crystal; space group; case; theory; result
PKU-5 (Al4B6O15); -; -; r²SCAN; "lattice thermal conductivity κa at room temperature from r2SCAN BTE calculations 10.62 W/m·K; b-axis κl at room temperature obtained by solving the BTE with the r²SCAN functional 10.62 W/m·K; lattice thermal conductivity along [001] at room temperature obtained by solving the BTE with r2SCAN force constants 23.90 W/m·K; Λ50 at room temperature (phonon BTE, r2SCAN) 82.8 nm; isotopically pure average lattice thermal conductivity at room temperature (r2SCAN, BTE) 15.11 W/m·K; relative weight of four-phonon processes in the scattering of heat-conducting phonons at room temperature (r2SCAN Boltzmann transport) 5.8 %"
Sn₂Ag₂Pr; I4/mmm, No. 139; -; r2SCAN+rVV10; "shear modulus 29 GPa; E-modulus 78 GPa"
BeGaAlTe4; I-4; -; Boltzmann equation in r2SCAN; "off-diagonal share of the lattice thermal conductivity at room temperature from r2SCAN Boltzmann transport 0.41 %; highest-to-lowest directional ratio of lattice thermal conductivity κl at room temperature obtained by solving the BTE with r2SCAN force constants 1.06; r2SCAN BTE phonon thermal conductivity κph in the direction of poorest heat conduction at room temperature 8.28 W/m·K; mean phonon Γ/ω (r2SCAN, 300 K) 0.6 %; average lattice thermal conductivity at room temperature (r2SCAN) 8.44 W/m·K"
Mn(SeO3)2; P21/c; -; HSE06; "calculated smallest valence-to-conduction band separation at the same k-point 3.50 eV; calculated SOC-corrected band gap 3.39 eV"
Mo₁₆YO₄₄; P1, No. 1; -; r2SCAN+U; "shear modulus 27 GPa; E-modulus 65 GPa"
CoFe₇(112̄6) surface; R3̄m, No. 166; -; r²SCAN; electron work function 4.04 eV
Au₂Hf; I4/mmm, No. 139; -; OFR2; formation enthalpy -0.59 eV atom⁻¹
CdBaO₂; Pnma, No. 62; -; r²SCAN; "optical dielectric constant 4.65; lowest Γ-point optical vibrational wavenumber 51 cm⁻¹; maximum zone-center phonon frequency with LO-TO splitting 483 cm⁻¹"
OsNiO₄; Cmmm, No. 65; -; r²SCAN; compression modulus 198 GPa
Sc₂GeTe₄; C2/m, No. 12; temperature: 300, mass of: Ge, mass: 207.2; Boltzmann equation in r2SCAN+rVV10, with Ge's mass set to 207.2; "directionally averaged κL at room temperature from the r2SCAN phonon BTE with one element's mass altered 0.88 W/m·K; maximum directional κL at room temperature from the r2SCAN phonon Boltzmann transport equation with one element's mass modified 1.01 W/m·K; lattice thermal conductivity along the least conductive direction at room temperature (BTE, r2SCAN, one element's atomic mass modified) 0.77 W/m·K; r2SCAN-BTE phonon thermal conductivity anisotropy factor (highest/lowest direction) at room temperature after changing the atomic mass of one element 1.30; direction-averaged κL at room temperature without isotope scattering (r2SCAN phonon BTE, modified atomic mass for one element) 0.88 W/m·K; average frequency-normalised phonon broadening at room temperature from Boltzmann transport in r2SCAN with a modified mass for one element 4.87 %"
InTi3N2; P63/mmc; -; r2SCAN with the coupling to phonons; linear specific heat coefficient at the r2SCAN level 13.22 mJ/(mol K²)
Mg₄GeN₄; P1̄, No. 2; -; HSE06; calculated energy gap 2.68 eV